First-principles data

1. InZr5Sb3 in P6_3/mcm, hexagonal: DFT (r2SCAN) indium electric field gradient (Vzz) 5.93 ×10²¹ V/m², indium electric field gradient (EFG) asymmetry parameter 0.00, In quadrupolar coupling constant CQ (absolute value) 111 MHz, frequency of the uppermost In NQR line 18.4 MHz, antimony electric field gradient (Vzz) 1.95 ×10²¹ V/m², antimony electric field gradient (EFG) asymmetry parameter 0.89